First-principles data

When Ga4Ge19Rb4 (No. 218) (temperature: 300, mass of: Rb, mass: 134.0) is calculated with Boltzmann equation in r²SCAN, with Rb's mass set to 134, the share of the lattice thermal conductivity that is tunnelling between modes at 300 K by the Boltzmann equation in r2SCAN, with one element's mass changed is 8.26 %, the share of the heat-carrying phonons' scattering that is by four-phonon collisions at 300 K by the Boltzmann equation in r2SCAN, with one element's mass changed is 5.3 %, the free path beyond which half of the heat is carried at 300 K by the Boltzmann equation in r2SCAN, with one element's mass changed is 72.4 nm, the lattice thermal conductivity along a at 300 K by the Boltzmann equation in r2SCAN, with one element's mass changed is 3.03 W/(m K), the lattice thermal conductivity along b at 300 K by the Boltzmann equation in r2SCAN, with one element's mass changed is 3.03 W/(m K) and the lattice thermal conductivity along c at 300 K by the Boltzmann equation in r2SCAN, with one element's mass changed is 3.03 W/(m K).